Calculated properties

RhSSbSe2 (Pnma) by HSE06 => calculated direct band gap 1.52 eV
RhSi3Y (I4mm) by r2SCAN => G-modulus 60 GPa, E 155 GPa
SbCl5·H2O (P1) by optB86b-vdW => density ρ 2.61 g/cm^3
F4MnO2Ta (P1) by r2SCAN+U => bulk modulus K 21 GPa
SiV2 (I4/mcm) by PBE => average volume per atom 13.3 Å^3/atom
ClO2U (C2/m) by r2SCAN+rVV10 => density ρ 6.64 g/cm^3, energy relative to competing phases -28 meV per atom, energy of cohesion 6.35 eV atom⁻¹
La2GeI2 (Pnma) by r2SCAN+rVV10 => magnetization M 0.00 μ_B/atom
FO3V2 (Pc) by r2SCAN+U => calculated band gap 0.12 eV
FeHO2 (P1) by r2SCAN => enthalpy of formation -1.37 eV atom⁻¹ [experiment: FeHO2 (goethite (α), Pnma): formation enthalpy -561.5 kJ/mol]
BaCl2O4 (Pmn21) by HSE06 => calculated band gap 6.95 eV
BBaF3O (P21/c) by r2SCAN => magnetization M 0.00 μ_B/atom
WCl3 (Pm-3m) by r2SCAN+rVV10 => enthalpy of formation -0.66 eV atom⁻¹
Cd3Mg2Pb4 (P4/nmm) by r2SCAN => average volume per atom 25.6 Å^3/atom
Fe3Mn (P63/mmc), NM calculation by PBE => bulk modulus K 292 GPa
IrMn2Rh (P4/mmm) by PBE => highest magnetic moment on any atom 2.90 μ_B, saturation magnetisation μ_0M_s 0.00 T, absolute spin polarisation at the Fermi level 0.0 %, energy of the lowest non-ferromagnetic order relative to the ferromagnetic state -407 meV per magnetic atom
TiCr2H4 (I4/mmm) by r2SCAN => highest magnetic moment on any atom 2.34 μ_B, saturation magnetisation μ_0M_s 0.00 T, absolute spin polarisation at the Fermi level 0.0 %, energy of the lowest non-ferromagnetic order relative to the ferromagnetic state -393 meV per magnetic atom
Mg2P2SnTe (P1) by r2SCANh => calculated band gap 2.13 eV
PrRh2Si2 (I4/mmm) by PBE => enthalpy of formation -1.07 eV atom⁻¹
BiCoO6Ra2 (I4/mmm), transition: Néel by r2SCAN+U fit to orders, Monte Carlo => T_N (fit to magnetic configurations) 128 K
CrSe3Th (Pnma) by r2SCAN fit to orders, Monte Carlo => Curie temperature from energy mapping 88 K
Mn3FeSe5 (P1) by r2SCAN => density ρ 4.57 g/cm^3, energy relative to competing phases 96 meV per atom, energy of cohesion 3.66 eV atom⁻¹, DOS at the Fermi level 0.42 per eV per atom
FeGd2Ir3 (R-3m) by PBE => magnetization M 1.95 μ_B/atom
As2BeTi6 (P-62m) by r2SCAN => magnetization M 0.00 μ_B/atom
Zr2Ga (I4/mcm) by PBE => magnetization M 0.00 μ_B/atom